Simulation summary

Within r2SCAN+U, the magnesium manganese fluoride MgMn<sub>3</sub>F<sub>8</sub> (space group Pm-3m, cubic) (remark: has imaginary modes) is found to have a minimum phonon frequency (negative if imaginary) of -144 cm^-1, a max. phonon frequency of 467 cm^-1 and a zone-center wavenumber ν<sub>LO</sub> of the highest longitudinal mode of 462 cm^-1.
V<sub>2</sub>O<sub>3</sub>F (space group Imma, orthorhombic) (at 600 K) was studied in r2SCAN+U, where its ω at 50% κ<sub>ph</sub> accumulation (100 nm grains) equals 140 cm^-1 and its ω at 90% κ<sub>ph</sub> accumulation (100 nm grains) equals 350 cm^-1.
P-type carriers in silver tin telluride Ag<sub>2</sub>SnTe<sub>3</sub> (space group Cmc2<sub>1</sub>, orthorhombic) was studied in r2SCAN with spin–orbit coupling (remark: The undoped crystal's own electrons and holes change the coefficient by 10 μV/K or more up to 10¹⁸ per cm³ at 300 K, up to 10¹⁹ at 600 K and up to 10²⁰ at 900 K, and the second set's often at heavier doping and lower temperature too. Those values, of which some even have their sign reversed, hang on the gap, and on giving electrons and holes the same relaxation time. r2SCAN usually makes a gap too narrow. HSE06 gives these bands a gap of 0.38 eV), where its maximum power factor divided by relaxation time at 300 K with a Seebeck coefficient magnitude of at least 100 μV/K equals 4.2 ×10¹⁰ W/(m K² s).
Within r²SCAN, the barium strontium rhenium oxide Ba<sub>3</sub>SrRe<sub>2</sub>O<sub>9</sub> (space group P6<sub>3</sub>/m, hexagonal) is found to have a vibrational contribution to the free energy at 50 K of 51 meV/atom, a vibrational contribution to the free energy at 100 K of 48 meV/atom, a vibrational contribution to the free energy at 200 K of 34 meV/atom, a vibrational contribution to the free energy at 298 K of 10 meV/atom, a vibrational contribution to the free energy at 600 K of -101 meV/atom and a vibrational contribution to the free energy at 1000 K of -304 meV/atom.